DFT results

r2SCAN predicts that silicon (space group Fd-3m) (under a constant hydrostatic pressure of 8 GPa, in shear on (111) along [11-2], other stresses relaxed, stress and strain counted from the hydrostatic state) has a shear component of the Cauchy stress at an imposed shear strain of 1.4% of 0.84 GPa, a shear component of the Cauchy stress at an imposed shear strain of 3.5% of 2.05 GPa, a shear component of the Cauchy stress at an imposed shear strain of 7% of 3.84 GPa, a shear component of the Cauchy stress at an imposed shear strain of 10.5% of 5.25 GPa, a shear component of the Cauchy stress at an imposed shear strain of 14% of 6.22 GPa and a shear component of the Cauchy stress at an imposed shear strain of 17.5% of 6.95 GPa.
PBEsol gives an ordered alloy with Ga on 1 of 6 Al sites in AlN (space group P63mc) (wurtzite structure, neutral Al5GaN6 cell of symmetry P31m, in shear on (10-10) along [-12-10], other stresses relaxed) a shear component of the Cauchy stress at an imposed shear strain of 1.4% of 1.66 GPa, a shear component of the Cauchy stress at an imposed shear strain of 3.5% of 4.12 GPa, a shear component of the Cauchy stress at an imposed shear strain of 7% of 7.99 GPa, a shear component of the Cauchy stress at an imposed shear strain of 10.5% of 11.4 GPa, a shear component of the Cauchy stress at an imposed shear strain of 14% of 14.2 GPa and a shear component of the Cauchy stress at an imposed shear strain of 17.5% of 16.2 GPa.